hexagonal LaZn5(11-21)/tetragonal BAsO4(100) junction / r²SCAN+rVV10 (remark: this method failed a lab check: work of separation) / work of separation W_sep: 1.43 J/m²
Al-ended 211 MAX-structured Ti2AlC(0001) with a Hf(0001) overlayer / r²SCAN+rVV10 / work of separation W_sep: 3.54 J/m² / adhesion work (no more than twice the surface energy of the metal): 3.54 J/m² / wetting angle θ: 51 ° / interfacial distance: 2.43 Å